Calculated properties

According to r²SCAN, the InGaAl3As5(010) surface [Cm] (6.1 Å slab) has a specific surface energy of 0.80 J/m2.
According to PBEsol, a (001) slab of strontium orthosilicate (Sr2SiO4) [Fddd] (6.4 Å slab) has a specific surface energy of 0.73 J/m2.
According to HSE06, Ca4As2ClI [C2/m] has a mass density of 3.366 g/cm^3, a mean nearest-neighbour (NN) spacing of 2.994 Å and an average distance from Cl to its 6 nearest neighbors of 3.153 Å.
At the PBEsol level, Zr_Sr in SrPt2Zn3 [P6/mmm] (substituted fraction x = 1/6) shows a density of states within about 0.4 eV of the Fermi energy of 0.397 states/eV per atom.
At the PET-OMat-S (machine-learned potential) level, MnFe2Ge [F-43m] shows an isotropic shear modulus μ (Hill approximation) of 48.78 GPa, a Hill-averaged Young's modulus of 120.2 GPa, an elastic stiffness constant C11 of 91.09 GPa, an elastic stiffness constant C12 of 66.83 GPa, an elastic stiffness constant C44 of 111.1 GPa and a ν_H of 0.233.
At the r²SCAN+D3(BJ) level, Sb_Si in silicon disulfide (SiS2) [P2_1/c] (substituted fraction x = 1/12) shows a net spin magnetic moment per cell of 1 μB and a maximum local spin moment of 0.201 μB.
According to r²SCAN, NbNi4P2 [P4_2/mnm] has a lattice parameter along the a axis of 6.796 Å, a c-axis lattice parameter of 3.507 Å, a mass density of 7.989 g/cm^3, a mean nearest-neighbour (NN) spacing of 2.260 Å and a shortest interatomic distance of 2.190 Å.
At the r²SCAN+D3(BJ)-ATM level, Nb_Mo⁰ (next to 8 Mo) in Ti2NbMo5 [I4/mmm] (vs. pure elements, 32 atoms/cell) shows a ΔE_f of 0.06 eV.
At the HSE06 level, V_Ni⁰ (next to 3 Ge and 3 Ni) in Sr2Ni4GeSi [P-3m1] (vs. pure elements, 32 atoms/cell) (remark: doubtful: it includes the strain energy of another functional's geometry) shows a ΔE_f of 0.62 eV.
At the r²SCAN+rVV10 level, Y2MnS4 [Cmc2_1] (remark: not the ground state) shows a maximum local spin moment of 4.455 μB.
According to r²SCAN, Li_Cu in Ti2TaCu6 [P6/mmm] (Li doping level: 16.7%) has a lattice parameter along the a axis of 7.374 Å, a c-axis lattice parameter of 2.553 Å, a mean dopant–neighbour distance over the 11 closest atoms of 2.674 Å and a volume change per atom of 1.304 %.
At the r²SCAN level, the MnCoB2(010) surface [Pmc2_1] (4.0 Å slab) shows a density of states within about 0.2 eV of the Fermi energy of 0.207 states/eV per atom and a maximum local spin moment of 3.559 μB.
According to PBEsol, SrPdNiGa5 [Imm2] has a compression modulus of 80 GPa.
According to LDA, a neutral Ge vacancy (5-fold site) in Ca2Cu4AlGe3 [P-4m2] (30-atom cell, from the pure elements) (remark: doubtful: it includes the strain energy of another functional's geometry) has a ΔE_f of 2.49 eV.
According to PBEsol, TaNbPt4Al10 [Cmmm] has a density of states within about 0.4 eV of the Fermi energy of 0.413 states/eV per atom, an isotropic shear modulus μ (Hill approximation) of 65.24 GPa, a Hill-averaged Young's modulus of 170.8 GPa, a maximum phonon frequency at Γ (simulation cell) of 402.0 cm^-1, a ν_H of 0.309 and a v_L (polycrystal) of 5.100 km/s.
According to vdW-DF-C09, O_F (site 1 of 2) in In2TiF6 [C2/m] (substituted fraction x = 1/18) has a calculated maximum bandgap in the neighbourhood of the Fermi energy of 0.738 eV and a calculated energy gap between occupied and unoccupied states of 0.132 eV.
According to r²SCAN, the ScAg2Zn(001) surface [Cmcm] (6.9 Å slab) has a mean nearest-neighbour (NN) spacing of 2.832 Å, a slab thickness d between the centres of the outermost atoms of 4.640 Å and a shortest interatomic distance of 2.807 Å.
According to PBEsol, the Ta4Mo3(100) surface [C2/m] (5.1 Å slab) has a specific surface energy of 3.16 J/m2.
According to PBEsol, Cd_Sn in La3Y2Sn3 [P6_3/mcm] (substituted fraction x = 1/12) has a density of states within about 0.4 eV of the Fermi energy of 1.081 states/eV per atom.
According to r²SCAN, V_Zn⁰ (next to 4 Te) in Cd4Zn4S5Te3 [P3m1] (calculated in a cell of 48 atoms) has a mean outward relaxation of the nearest neighbours around the defect of -0.225 Å and a max. displacement of host atoms of 0.228 Å.
According to mBEEF, the Pd2AgSb(110) surface [Fm-3m] (6.8 Å slab) (remark: doubtful: it includes the strain energy of another functional's geometry) has a specific surface energy of 0.76 J/m2.
At the HISS+SOC level, Co2HfSi2 [Fmmm] shows a calculated energy band gap of 0.00 eV.
At the HISS level, the Hf4MnRh3(110) surface [P4/mmm] (4.5 Å slab) shows a density of states within about 0.2 eV of the Fermi energy of 0.394 states/eV per atom, a spin polarisation in the vicinity of the Fermi level of -17.38 % and a maximum local spin moment of 3.808 μB.
According to HSE12s, the Ir4Rh4Ni(110) surface [I4/mmm] (11.3 Å slab) has a calculated energy band gap of 0.00 eV.